Simulation summary

crystal; space group; method; Au–neighbour distance averaged over the 11 closest atoms [Å]
Zr4Ag3AuZn4; Imm2, no. 44; r²SCAN; 2.896